DFT results

At the r2SCAN level, the MnRhSi(101) surface (space group No. 62) (MnSi-terminated, with Mn beneath) shows a surface energy of 1.73 J/m^2. According to r2SCAN, the (001) surface of HoNiSi2 (space group Cmcm) (ending in HoNiSi2 over HoNiSi2) has a surface energy of 1.51 J/m^2. At the r2SCAN+U level, a (001)-oriented surface of bonaccordite (Ni₂FeO₂(BO₃)) (terminated by half a plane of Ni₃O₄, with NiFe₂O₆B₂ beneath) shows a surface energy of 1.22 J/m^2. According to r2SCAN, the Heusler HoPd₂Sn(100) surface (terminated by half a plane of Pd, with HoSn beneath) has a surface energy of 1.33 J/m^2.